Q: What does r2SCAN+SOC give for a neutral missing Au atom in rhombohedral PdAuBi6 intermetallic in R-3, #148 (32-atom cell, from the pure elements) (remark: doubtful: it includes the strain energy of another functional's geometry)?
A: The formation energy is 0.42 eV.

Task: estimate the MACE-MPA-0 (machine-learned potential) result for tetragonal Fe3Pt2Pd2Ni3 intermetallic in P4mm, #99.
Answer: bulk modulus 193 GPa

Q: What does r2SCAN give for a (100) slab of tetragonal Au3In4Sn2 intermetallic in I-4m2, #119 (9.3 Å film)?
A: The surface energy is 0.59 J/m².

Q: What does HSE06 give for tetragonal francium potassium niobium oxide (FrK2NbO4) in I-42m, #121?
A: The mean electron effective mass is 0.52 electron masses.